Computed values

Q: What does r2SCAN molecular dynamics give for one impact of a neutral 25 eV Ar atom on chlorinated monoclinic HfO2(-111), with 2.3 terminal Cl and 6.9 bridging Cl per nm² (incident along the normal, aimed at a point 0.1 Å from the highest Hf atom, on a line that passes 0.10 Å from Hf at the top and 1.27 Å from O 1.5 Å below the top, slab at 0 K) (remark: one trajectory, not a mean)?
A: The highest recoil energy among the slab's chlorine atoms is 1.83 eV.